formula	symmetry	case	functional	result
rock-salt SrSe	-	sulfur on the selenium site, 1/16 substitution	DFT (r2SCAN)	lattice constant a 6.263 Å; mean distance from the doped site to its 6 nearest neighbours 3.085 Å; change in volume per atom -0.739 %
Bi2FeAlO6	R3, No. 146	tin on the bismuth site (site 1 of 2), 1/8 substitution	DFT (PBEsol)	lattice constant a 5.461 Å; lattice constant c 13.50 Å; mean distance from the doped site to its 6 nearest neighbours 2.171 Å; change in volume per atom -0.886 %